r2SCAN+rVV10 predicts that C10H6Cl6CoN2 (#117) has a hole mass (along c) of 10 m_e. r2SCAN+rVV10 predicts that C8H5NO2 (#2) has a hole mass (at 5° from [11−1]) of 1.2 m_e, a hole mass (at 8° from a) of 8.8 m_e and a hole mass (at 29° from the normal to the ac plane) of 42 m_e.